First-principles data

crystal & symmetry & system & theory & surface energy [J/m²] \\
\hline
AlCuCoTi & Pmm2 & (110) slab, thickness t = 4.4 Å & DFT (r2SCAN) & 1.66 \\
RuO2 & P4_2/mnm & (001) slab, thickness t = 7.7 Å & DFT (PBEsol) & 2.03 \\